crystal & space group & case & theory & result \\
\hline
MgAcReO6 & P312 & (11-20) surface, 5.2 Å film & HSEsol & valence band maximum below the vacuum level 7.21 eV \\
cubic SnInLaCa & F-43m, #216 & neutral Ca-on-Sn antisite (Ca$_{Sn}$), supercell size: 32 atoms & r2SCAN+SOC & electronic DOS in a window of about ±0.4 eV centered on the Fermi energy 0.615 states/eV per atom \\